We ran PBEsol on MgCdZn₃Se₅ (space group #160) (remark: doubtful) and found that its mean high-frequency relative permittivity is 6.924 and its zero-frequency electronic refractive index (directional average) is 2.631.
When LuAu₄ (space group #139) is calculated with optB86b-vdW, the mean density of states in a window of roughly ±0.2 eV centred on E_F is 0.389 states/eV per atom.
We ran PBEsol on CsInW2O8 (space group P-3m1) (-3% biaxial strain in the (10-10) plane, other dimensions held) and found that its strain-induced change in total energy is 7.697 meV per atom and its average in-plane stress (tensile positive) is -2.186 GPa.
We ran PET-MAD-S 1.6 (machine-learned potential) on β-MoB (space group #63) (remark: without LO-TO splitting) and found that its maximum zone-center phonon frequency (no LO-TO splitting) is 638 cm^-1.
When In4NP2As (space group Pm) is calculated with HSE06, the cell volume per atom is 23.3 A^3/atom.
When T′-La₂CuO₄ (space group #139) ((100) in-plane biaxial strain of -0.75%) is calculated with CHGNet 0.3.0 (machine-learned potential), the lowest optical phonon frequency at Γ (imaginary shown as negative) is 90.69 cm^-1.
When TaNbCo₃Cu (space group #160) (biaxially strained by +3% in the (0001) plane, cell otherwise fixed) is calculated with PET-OMat-S (machine-learned potential), the strain-induced change in total energy is 32.56 meV per atom and the average in-plane stress (tensile positive) is 12.52 GPa.
When HfZrN (space group #65) is calculated with PBEsol, the mean density of states in a window of roughly ±0.2 eV centred on E_F is 0.459 states/eV per atom, the orientationally averaged unscreened plasma frequency is 4.040 eV and the bulk resistivity × MFP, directional mean is 14.55 10⁻¹⁶ Ω m².
We ran DD-r2SCANH on KZrF₅ (space group #71) ((001) in-plane biaxial strain of -1.5%) and found that its calculated energy band gap is 12.78 eV.
We ran WC on TiAl7 (space group Fm-3m) and found that its mean density of states in a window of roughly ±0.2 eV centred on E_F is 0.653 states/eV per atom.
We ran PET-OMat-S (machine-learned potential) on Nb₃Ti₂Mo (space group #38) and found that its cell volume per atom is 17.4 A^3/atom.
When TiPS (space group P4/nmm) is calculated with HISS, the calculated energy band gap is 0.00 eV.
We ran LAK on Ca₂OS (space group #166) and found that its calculated E_g^dir is 3.716 eV.
We ran PBEsol on TaRhCo (space group P63/mmc) and found that its cell volume per atom is 13.5 A^3/atom.
We ran PBEsol on ReSn₄ (space group #139) and found that its cell volume per atom is 24.6 A^3/atom.
When Al₄NP₂As (space group #25) is calculated with r2SCAN (remark: doubtful), the ε_s is 11.4.